{"compound": "Ba₂AuCu", "space_group": "Fm3̄m", "method": "vdW-DF-cx", "lowest optical phonon at the zone centre (negative if imaginary) [cm⁻¹]": 60.37}
{"compound": "Ag₂CdZrSe₂Te₂", "space_group": "Fmm2", "method": "PBEsol", "hole mass (harmonic mean over directions) [m_e]": 0.571}
{"compound": "BaYAgS₂Se", "space_group": "Cmcm", "method": "PBEsol", "mean electronic relative permittivity": 6.942, "long-wavelength refractive index (mean over directions)": 2.635}
{"compound": "NbNiSi", "space_group": "P4/nmm", "method": "PBEsol", "remark": "without LO-TO splitting", "highest zone-center phonon [cm⁻¹]": 410}
{"compound": "AgBiS2", "space_group": "P-4m2", "method": "RPA@r2SCAN", "formation energy [eV per atom]": -0.18, "experiment": "AgBiS2 (phase not stated): formation enthalpy = -118.6 kJ/mol (298 K, EMF)"}
{"compound": "Mn₃CoB₂", "space_group": "Fmm2", "method": "PBEsol", "density of states within about 0.4 eV of the Fermi level [states/eV per atom]": 1.110, "spin polarisation near the Fermi level [%]": 33.19, "shear modulus (Hill average) [GPa]": 145.1, "Young's modulus (Hill average) [GPa]": 376.9, "highest zone-centre vibration of the computed cell [cm⁻¹]": 608.8, "largest spin moment on one atom [μB]": 0.955}
{"compound": "BaB₂GeO₆", "space_group": "R3̄", "system": "under uniaxial strain of +0.75% in the [0001] direction", "method": "HSE06", "calculated smallest direct gap [eV]": 6.449}
{"compound": "TaVSn", "space_group": "Imma", "method": "r2SCAN", "density [g/cm³]": 11.14, "mean distance to the nearest neighbour [Å]": 2.708, "lattice constant a [Å]": 5.096, "lattice constant b [Å]": 5.647, "lattice constant c [Å]": 7.267, "mean distance from the Sn site to its 6 nearest neighbours [Å]": 2.694}
{"compound": "Zr2PdAu3Al2", "space_group": "P3m1", "method": "EAM (force field)", "volume [Å³ per atom]": 19.8}
{"compound": "Ba₂ZrPbO₆", "space_group": "Fm3̄m", "method": "SevenNet-l3i5 (machine-learned potential)", "elastic Debye temperature [K]": 415.9}
{"compound": "Y₄GaAs₅", "space_group": "Imm2", "method": "r2SCAN", "volume [Å³ per atom]": 31.4}
{"compound": "CaMgGe", "space_group": "Pnma", "system": "in the CaMgSi lattice", "method": "r2SCAN", "mean distance to the nearest neighbour [Å]": 2.849, "mean distance from the Ge site to its 9 nearest neighbours [Å]": 2.987}